First-principles data

MFM capacitor at V = 0 (film: Pca21 Hf0.5Zr0.5O2 (001), both electrodes: TiN (111) with Ti termination), thickness 8 cation planes, ordered alloy, NaCl-type TiN strained to the film, abrupt single-domain model, cubic fluorite as the polarization reference, top interface with 1/2 additional H per outermost cation, polarization down (away from the top) by RPBE on r²SCAN+rVV10 geometries (remark: not checked against measurements; the film became distorted at an interface; the reference film became distorted at an interface; includes any change in the interface's reconstruction) => energy change from the stoichiometric interface (relative to H2 at 0 K, uncorrected) -0.36 eV per H added